[r2SCAN+rVV10] tetragonal Na2Co2S2Cl [I4/mmm]: theoretical band gap = 0.00 eV
[DFT-r2SCAN] monoclinic Co3OF5 [P2_1/m]: theoretical band gap = 0.39 eV
[DFT-r2SCAN] CsMnSeS [Immm]: theoretical band gap = 0.42 eV
[DFT-r2SCAN] tetragonal Sc2Ir3Cu6Zn6 [I4/mmm]: theoretical band gap = 0.00 eV
[r2SCAN+U] trigonal FeNbI6 [P-31m]: theoretical band gap = 0.15 eV
[r2SCANh] monoclinic LiCuMgS2 [P2_1/m]: theoretical band gap = 2.83 eV
[DFT-r2SCAN] LuNiSi [Pnma]: theoretical band gap = 0.00 eV
[r2SCANh] trigonal MgBeS2 [P3m1]: theoretical band gap = 3.97 eV